At the PBEsol level, orthorhombic RbKAl2F8 (Cmmm) (remark: doubtful: the cell and its end members may not have kept one structure) shows a formation energy referenced to the P4/mbm phases of KAlF4 and RbAlF4 of 1.250 meV per atom.